{"compound": "Co6BGe2", "space_group": "P-62m, No. 189", "method": "BLYP", "magnetic moment [Bohr magnetons per atom]": 0.6}
{"compound": "Mn3NP", "space_group": "Cmcm, No. 63", "system": "FM spin arrangement", "method": "HSE06", "magnetic moment [Bohr magnetons per atom]": 2.6}
{"compound": "B2 MnRh", "system": "uud state", "method": "HSE06", "magnetic moment [Bohr magnetons per atom]": 0.9}
{"compound": "CaMoF6", "space_group": "Fm-3m, No. 225", "method": "PBEsol", "magnetic moment [Bohr magnetons per atom]": 0.2}
{"compound": "SrLaFeSnO6", "space_group": "Pc, No. 7", "method": "vdW-DF-cx", "remark": "not the ground state", "magnetic moment [Bohr magnetons per atom]": 0.5}
{"compound": "ZnLa2MnO6", "space_group": "R-3, No. 148", "method": "PBEsol", "magnetic moment [Bohr magnetons per atom]": 0.3}
{"compound": "CrHgO2", "space_group": "R-3m, No. 166", "system": "90° spiral magnetic order", "method": "LDA", "magnetic moment [Bohr magnetons per atom]": 0.0}
{"compound": "VIn2AlO6", "space_group": "R3", "method": "r2SCAN-L", "magnetic moment [Bohr magnetons per atom]": 0.2}
{"compound": "CrPt2Cd", "space_group": "P4/mmm, No. 123", "system": "at the lattice parameters of CrPt2Ag", "method": "r2SCAN", "magnetic moment [Bohr magnetons per atom]": 0.0}
{"compound": "MoIr2Co", "space_group": "Ama2, No. 40", "system": "under uniaxial strain of +3% in the [100] direction", "method": "r2SCAN", "magnetic moment [Bohr magnetons per atom]": 0.3}
{"compound": "MgV2O5", "space_group": "Cmcm", "system": "+1.12% shear strain between [001] and [100]", "method": "PBEsol", "magnetic moment [Bohr magnetons per atom]": 0.2}
{"compound": "CoNi", "space_group": "Pmma", "method": "HSE06", "magnetic moment [Bohr magnetons per atom]": 1.3, "observed": "CoNi (Fm-3m): saturation moment per atom 1.2 μB (extrapolated to 0 K and infinite field, magnetic induction)"}
{"compound": "HfNbCrN3", "space_group": "C2, No. 5", "method": "PBEsol", "magnetic moment [Bohr magnetons per atom]": 0.3}
{"compound": "SnMnO4", "space_group": "P2_1/c, No. 14", "method": "r2SCAN", "magnetic moment [Bohr magnetons per atom]": 0.0}
{"compound": "Ti2CoPt2CuAl2", "space_group": "P-4m2", "system": "+4.5% shear strain between [001] and [100]", "method": "TM", "remark": "not the ground state", "magnetic moment [Bohr magnetons per atom]": 0.3}
{"compound": "CaMnCl4", "space_group": "P2/m, No. 10", "method": "r2SCAN+rVV10", "magnetic moment [Bohr magnetons per atom]": 0.8}
{"compound": "VWS3Se", "space_group": "P3m1, No. 156", "system": "6 GPa", "method": "MS-PBEl", "magnetic moment [Bohr magnetons per atom]": 0.1}
{"compound": "CoNiPt2", "space_group": "Pmm2, No. 25", "method": "WC", "magnetic moment [Bohr magnetons per atom]": 0.8}
{"compound": "Fe3Co2Pt4Ni3", "space_group": "P2/m, No. 10", "method": "r2SCAN", "magnetic moment [Bohr magnetons per atom]": 1.4}
{"compound": "Fe2Co3Mn4", "space_group": "C2/m", "system": "on the lattice of Fe2Co3Pt4", "method": "HSE06", "magnetic moment [Bohr magnetons per atom]": 3.0}
{"compound": "TaMn3Pd12", "space_group": "P4/mmm, No. 123", "method": "PBEsol", "magnetic moment [Bohr magnetons per atom]": 0.8}
{"compound": "MnPd4Ag", "space_group": "P-1, No. 2", "method": "HSE06", "magnetic moment [Bohr magnetons per atom]": 0.0}
{"compound": "CrWCo10", "space_group": "Cm", "method": "mBEEF", "remark": "doubtful", "magnetic moment [Bohr magnetons per atom]": 1.0}
{"compound": "Pd2Co3Ni2", "space_group": "R3m, No. 160", "method": "PBEsol", "magnetic moment [Bohr magnetons per atom]": 1.0}